Calculated properties

Within TASK, interstitial H near the interface of nitrided SiO2 on 4H-SiC(11-20) (1.4 Å into the amorphous SiO2 from interface 1, bonded to 1 N at charge +1, bonded to 1 Si at charge -1) (remark: one site in one model; a metastable level in HSE06; the H stays a proton, with its electrons on the stack's own atoms; the same calculation in HSE06 missed its lab check) is found to have a 0/-1 CTL referenced to the 4H-SiC VBM of 0.99 eV.